Simulation summary

Formula, System, Functional, Remark, Conduction band minimum below the vacuum level [eV]
InGaS2, "sheet, on the lattice of InGaSe2", DFT-LDA, -, 4.96
copper fluoride (CuF₂), 2D form, DFT (r2SCAN), -, 6.42
molybdenum telluride (MoTe₂), 2D form, DFT (r2SCAN), -, 3.93
molybdenum sulfide (MoS₂), 2D form, SCAN, -, 4.41
ordered HfS₀.₅Se₁.₅, "2D form, biaxially strained in plane by +3%", DFT (PBEsol), -, 5.06
ordered W₀.₅Mo₀.₅S₂, 2D form, LDA+SOC, -, 4.30
CdGeCl6, sheet, DFT (PBEsol), -, 4.95
CaH₂O₂, 2D form, DFT (r2SCAN), -, 0.75
zirconium tin sulfide (ZrSnS₄), "2D form, biaxially strained in plane by +1%", WC, -, 6.32
BAs, sheet, DFT-LDA, -, 4.29
platinum selenide (PtSe₂), 2D form, HSEsol, -, 4.29
barium tin oxide (BaSn₃O₄), "2D form, using the PbSn₃O₄ cell parameters", DFT (PBEsol), doubtful, 1.23
AsSbI₆, 2D form, DFT (PBEsol), -, 3.96
ordered PbSi₂As₁.₅P₁.₅, 2D form, HSE06@PBE, doubtful, 4.16
Sc2Se2Te, "sheet, on the lattice of Ga2Se2Te", DFT (r2SCAN), -, 4.73
WS2, "sheet, -1% biaxial strain in its plane", DFT (PBEsol), -, 3.70
Bi₂Te₂S, "2D form, biaxially strained in plane by +2%", PBE+D4, -, 4.72
yttrium chloride (YCl₃), 2D form, DFT (PBEsol), -, 3.28
ordered Ge₀.₅Sn₀.₅Se₂, "2D form, using the HfSnSe₄ cell parameters", DFT (PBE), -, 5.38
GeBi₂Te₄, 2D form, DFT (PBE), doubtful, 4.94
SnNBr, 2D form, HSE06@PBE, -, 4.85
As2Se3, "sheet, -2.4% uniaxial strain along a shortest lattice vector", WC, -, 4.12
HfTeS₂, 2D form, DFT (r2SCAN), -, 4.88
ordered PdTe₀.₅Se₀.₅S, "2D form, biaxially strained in plane by +2%", DFT (PBE), doubtful, 4.35
SnGeS2, "sheet, -1.5% uniaxial strain in its plane, at right angles to a shortest lattice vector", DFT-LDA, -, 4.08
GeSSe, "sheet, +1.6% biaxial strain in its plane", hybrid DFT (HSE06), doubtful, 5.35
Sn₃Se₅S, 2D form, DFT (PBEsol), doubtful, 5.37
lead selenide (PbSe), 2D form, hybrid DFT (HSE06), -, 2.97
InBiNb₂S₄Se₄, 2D form, DFT (PBE), -, 5.27
tungsten molybdenum telluride (W₂MoTe₆), 2D form, SCAN, -, 3.57
InSe, "sheet, +2% biaxial strain in its plane", PBEsol+D3(BJ), -, 4.44
BiSbSe₃, "2D form, biaxially strained in plane by +0.75%", DFT-LDA, -, 5.34